DFT results

One CO2 molecule in amorphous phase of Si4O5N2 (most stable site in a single supercell, center 2.87 Å from the nearest unperturbed host atom, shortest guest–host distance d(C–O) = 2.86 Å) was studied in r2SCAN on r2SCAN+rVV10 geometries (remark: not checked against measurements; a learned potential made the glass; for the intact gas, which may also react with the glass), where its solution energy (relative to the free gas, negative if bound) equals -0.19 eV. Within r2SCAN+rVV10, one He atom in amorphous Al2SiO5 (at one cell's lowest site, centred 2.63 Å from the nearest atom of the undisturbed glass, closest contact He to O 2.65 Å) (remark: not checked against measurements; a learned potential made the glass) is found to have a solution energy (relative to the free gas, negative if bound) of -0.01 eV and a zero-point correction to the dissolution energy of 0.03 eV.